Crystal	Symmetry	Case	Functional	Remark	Nickel-61 quadrupolar coupling constant CQ [MHz]	Quadrupolar asymmetry parameter ηQ
Si2N2O	Cmc21	Ni on Si's site, charge 0, spin 2, about C1 symmetry, nucleus: Ni with 1 O at 1.77 Å and 3 N at 1.84 to 1.90 Å, part of the defect and with the most spin	HSE06	not checked against measurements	-20.5	0.40